First-principles data

PET-OMat-S+D3(BJ) (machine-learned potential) gives a neutral Al vacancy defect (next to 4 As) in ordered Ga0.25Al0.75P0.25As0.75 (No. 156) (vs. pure elements, 32 atoms/cell) a formation energy of 3.6 eV.
r²SCAN gives ordered MgSe0.5S0.5 (No. 42) a shear modulus (Hill average) of 9.03 GPa, a Young's modulus (Hill average) of 25.20 GPa, an energy of mixing from MgSe and MgS in the I-43m structure of 2.132 meV/atom, a Poisson's ratio (Hill average) of 0.396, a longitudinal speed of sound in a polycrystal of 4.907 km/s and a transverse speed of sound in a polycrystal of 2.037 km/s.